Simulation summary

r²SCAN+rVV10 predicts that Ru(η5-C5H5)2 adsorbed on clean Al(111) (undissociated, 0.91 molecules/nm²) (remark: this method missed its lab check) has an electronic adsorption energy ΔE_ads, exothermic negative of -0.52 eV.